DFT results

[r²SCAN] Zn4PdNiLa2 (Amm2): reflectance (450 nm) = 58 %, reflectance (550 nm) = 58 %, reflectance (633 nm) = 55 %, reflectance (650 nm) = 54 %
[r2SCAN+rVV10 shifted to the HSE06 gap] PuSrLi2Br8 (P-1): refractive index at 589 nm (at 57° from a) = 1.94, refractive index at 589 nm (at 33° from b) = 2.02, refractive index at 589 nm (at 34° from a) = 2.10
[r²SCAN] Ca4GeN4 (P-1): calculated least direct gap = 1.98 eV
[r²SCAN] Zn9Mg4Ba (I4/mcm): width of hyperbolic range = 0.00 eV, mean interband ε2 from 800 to 2500 nm = 66
[r²SCAN] EuY3P4O16 (Cm): volume = 12 Å³ per atom
[r²SCAN] TlRu2Th2 (Cmmm): mean Bader charge (Th) = 1.46 e, mean Bader charge (Ru) = -1.17 e, mean Bader charge (Tl) = -0.59 e
[r²SCAN] BeCu2SiS4 (I-42m): bulk modulus = 94 GPa
[r2SCAN + spin-orbit coupling] Ti2MnTe6 (P-3m1): orbital moments (spins along c, Mn) = 0.062 μB, orbital moments (spins along a, Mn) = 0.054 μB
[r²SCAN] Ru2VSc (P4/mmm): nearest neighbours (Sc–Ru) = 2.67 Å, nearest neighbours (V–Ru) = 2.67 Å
[r²SCAN] Au3MgSc2 (P-3m1): interband ε2 (0.5 eV) = 122, interband ε2 (0.75 eV) = 36, interband ε2 (1 eV) = 18, interband ε2 (1.25 eV) = 12, interband ε2 (1.5 eV) = 8.9, interband ε2 (2 eV) = 6.2
[r2SCAN+U] cubic double perovskite WMnSr2O6: field gradient's asymmetry (W) = 0.00, field gradient Vzz (O) = 1.13 ×10²¹ V/m², field gradient's asymmetry (O) = 0.00, quadrupole coupling size (O) = 0.702 MHz, highest NQR line (O) = 0.211 MHz
[r²SCAN] SnNbLa (P4/nmm): net moment = 0.2 μB per atom
[r2SCAN+rVV10 shifted to the HSE06 gap] VAcRbS4 (P21/m): calculated onset above band gap = 0.11 eV, onset of direct absorption at 10 per μm = 2.24 eV, direct absorption at 589 nm = 1.8 per μm, efficiency of an ideal solar cell 0.5 μm thick by direct absorption = 21.3 %
[r2SCAN+U] CrF3 (P4/mbm): bulk over shear modulus = 1.41, longitudinal sound speed = 6.60 km/s, transverse sound speed = 3.99 km/s, mean sound speed = 4.41 km/s, Debye temperature = 556 K, minimum lattice thermal conductivity = 1.5 W/(m K)
[r²SCAN] ZnCuLa2Si2 (P-6m2): absorption of a small sphere in water (400 to 700 nm) = 16 μm²/μm³, absorption of a small sphere in water (700 to 1350 nm) = 5.6 μm²/μm³
[HSE06] Li3TlN4O12 (R32): calculated least direct gap = 4.51 eV, calculated band gap with spin-orbit coupling = 4.40 eV, calculated least direct gap with spin-orbit coupling = 4.44 eV